Li₄(BH₄)(NH₂)₃ [I2₁3] by r²SCAN -> total (electronic + ionic) dielectric constant 5.7
rhombohedral CsGeCl3 [R3m] by r2SCAN+rVV10 -> total (electronic + ionic) dielectric constant 11.0
BaBiCuS₃ [P2₁/m] by r²SCAN -> total (electronic + ionic) dielectric constant 31.4
KSc₂AsS₂ [P3̄m1] by r²SCAN -> total (electronic + ionic) dielectric constant 18.1
Bi(TeO₃)F [P2₁] by r2SCAN+D4 -> total (electronic + ionic) dielectric constant 20.3
Cs₂LuF₅ [Amm2] by r²SCAN -> total (electronic + ionic) dielectric constant 8.1
potassium dichloroiodate (KICl₂) [P4/mmm] by r2SCAN+rVV10 -> total (electronic + ionic) dielectric constant 9.3
ZnSeS₂ [Ama2] by r²SCAN -> total (electronic + ionic) dielectric constant 9.7
Na₂CuAs [Cmcm] by r2SCAN+rVV10 -> total (electronic + ionic) dielectric constant 14.7
BaO [P63/mmc] by r²SCAN -> total (electronic + ionic) dielectric constant 32.7 [expt.: BaO (Fm-3m): static permittivity 34 (at 248 and 333 K, 600 MHz)]
AlOs(CN)5 [Imm2] by r2SCAN+rVV10 -> total (electronic + ionic) dielectric constant 4.3
Li₂HgSnSe₄ [I4̄2m] by r²SCAN -> total (electronic + ionic) dielectric constant 11.8
LiSrSb [P6₃/mmc] by r2SCAN+rVV10 -> total (electronic + ionic) dielectric constant 20.3
Ti2O3S [C2] by r²SCAN -> total (electronic + ionic) dielectric constant 67.1
Mg₂SnAs₂ [P3̄m1] by HSE -> total (electronic + ionic) dielectric constant 159.8
SrZnF₄ [Cmc2₁] by r²SCAN -> total (electronic + ionic) dielectric constant 10.9
Li₃Sn₂Cl₇ [P1] by r2SCAN+rVV10 -> total (electronic + ionic) dielectric constant 35.1
K₂ScReO₆ [Fm3̄m] by r²SCAN -> total (electronic + ionic) dielectric constant 47.0
TlLaS₂ [R3̄m] by r2SCAN+rVV10 -> total (electronic + ionic) dielectric constant 21.1
Ti(SeO3)2 [P-3] by r2SCAN+rVV10 -> total (electronic + ionic) dielectric constant 20.6
Bi₂CdO₄ [C2/m] by r2SCAN+D4 -> total (electronic + ionic) dielectric constant 27.9
Rb2ZrF6 [P-3m1] by r2SCAN+rVV10 -> total (electronic + ionic) dielectric constant 7.2
PdGeS [P2₁3] by r2SCAN+rVV10 -> total (electronic + ionic) dielectric constant 33.2
Ca₁₀V₆O₂₅ [P6̄] by r²SCAN -> total (electronic + ionic) dielectric constant 10.3
CeNBr [P4/nmm] by r2SCAN+rVV10 -> total (electronic + ionic) dielectric constant 26.0
RbNa(BF4)2 [P-3] by r²SCAN -> total (electronic + ionic) dielectric constant 3.6
MgGeF6 [R-3] by r²SCAN -> total (electronic + ionic) dielectric constant 4.7
SrThBr₆ [Pmma] by r2SCAN+rVV10 -> total (electronic + ionic) dielectric constant 9.9
TlC₂O₂ [C2/m] by r2SCAN+rVV10 -> total (electronic + ionic) dielectric constant 13.1
Cs2SrHfO4 [Pc] by r²SCAN -> total (electronic + ionic) dielectric constant 7.6
BaCu₂GeS₄ [I4̄2m] by r²SCAN -> total (electronic + ionic) dielectric constant 10.8
CaMoN₂ [P6₃/mmc] by r²SCAN -> total (electronic + ionic) dielectric constant 16.8